- BP (space group F-43m) doped with Cd to 2.7×10²¹ cm⁻³ (6.25% substitution of B), periodic charge-neutral doping, pristine r2SCAN lattice constants, SOC not included: DFT (r2SCAN) (remark: not checked against measurements; its carriers are neither clearly free nor bound; the valence band edge is ill-defined) calculated mean energy of the impurity band in the gap (above the valence band edge) 0.16 eV, calculated bottom of the impurity band in the gap (above the valence band edge) -0.25 eV, calculated top of the impurity band in the gap (above the valence band edge) 0.71 eV, filling of the impurity band in the gap 59 %, share on Cd of the impurity band in the gap 14 %, share on Cd's neighbors of the impurity band in the gap 33 %
- SiGe:S (F-43m, N_S = 3.7×10²⁰ cm⁻³, 1.56% of Ge sites), ordered alloy, neutral dopants in a periodic supercell, undoped r2SCAN lattice parameters, -43m site symmetry, without SOC: TASK on r2SCAN geometries (remark: not checked against measurements; another form is close in energy, and other methods may prefer it; its carriers are neither clearly free nor bound) calculated mean energy of the impurity band in the gap (above the valence band edge) 0.93 eV, calculated bottom of the impurity band in the gap (above the valence band edge) 0.57 eV, calculated top of the impurity band in the gap (above the valence band edge) 1.05 eV, filling of the impurity band in the gap 97 %, share on S of the impurity band in the gap 15 %, share on S's neighbors of the impurity band in the gap 35 %
- ZnO (P63mc) at a doping level of 2.6×10²¹ cm⁻³ (6.25% substitution of Zn by Ge), periodic array of neutral dopants, undoped r2SCAN lattice, site symmetry m, no SOC: HSE06 on r2SCAN geometries (remark: not checked against measurements) calculated mean energy of the impurity band in the gap (above the valence band edge) 1.27 eV, calculated bottom of the impurity band in the gap (above the valence band edge) 0.74 eV, calculated top of the impurity band in the gap (above the valence band edge) 1.41 eV, filling of the impurity band in the gap 100 %, share on Ge of the impurity band in the gap 30 %, share on Ge's neighbors of the impurity band in the gap 50 %
- Se-doped Si (Fd-3m, 3.9×10²⁰ cm⁻³, 0.781 at.% substitutional Se), periodic charge-neutral doping, pristine r2SCAN lattice constants, SOC not included: LAK on r2SCAN geometries (remark: not checked against measurements; its carriers are neither clearly free nor bound) calculated mean energy of the impurity band in the gap (above the valence band edge) 1.01 eV, calculated bottom of the impurity band in the gap (above the valence band edge) 0.71 eV, calculated top of the impurity band in the gap (above the valence band edge) 1.11 eV, filling of the impurity band in the gap 96 %, share on Se of the impurity band in the gap 14 %, share on Se's neighbors of the impurity band in the gap 37 %
- InGaZnO4 (R3m) with Sb on 4% of the Zn sites (4.9×10²⁰ cm⁻³), crystal with Ga and Zn in separate layers, periodic array of neutral dopants, at the undoped r2SCAN lattice, site symmetry m, no spin-orbit coupling: DFT (r2SCAN) (remark: not checked against measurements) calculated mean energy of the impurity band in the gap (above the valence band edge) 1.21 eV, calculated bottom of the impurity band in the gap (above the valence band edge) 1.06 eV, calculated top of the impurity band in the gap (above the valence band edge) 1.25 eV, filling of the impurity band in the gap 100 %, share on Sb of the impurity band in the gap 28 %, share on Sb's neighbors of the impurity band in the gap 48 %
- bismuth-doped 4H-SiC (P6_3mc) with [Bi_C] = 7.6×10²⁰ cm⁻³ (1.56% of that sublattice), uncharged dopants in a regular array, each on a hexagonal site next to 4 silicon atoms, r2SCAN lattice as before doping, 3m symmetry at the dopant, SOC ignored: HSE06 on r2SCAN geometries (remark: not checked against measurements; another form is close in energy, and other methods may prefer it; the valence band edge is ill-defined) calculated mean energy of the impurity band in the gap (above the valence band edge) 0.33 eV, calculated bottom of the impurity band in the gap (above the valence band edge) 0.11 eV, calculated top of the impurity band in the gap (above the valence band edge) 0.55 eV, filling of the impurity band in the gap 100 %, share on Bi of the impurity band in the gap 27 %, share on Bi's neighbors of the impurity band in the gap 13 %